Calculated properties

* (201) twin interface in monoclinic HfO2: DFT-r2SCAN r_min(Hf–Hf) 3.12 Å, shortest Hf–O separation 1.96 Å, r_min(O–O) 2.47 Å